Calculated properties

ordered Al0.5In1.5NAs (space group #156)
functional: LAK
remark: doubtful: it includes the strain energy of another functional's geometry
mixing energy relative to Al2NAs and In2NAs in the P3m1 structure: 143.3 meV atom⁻¹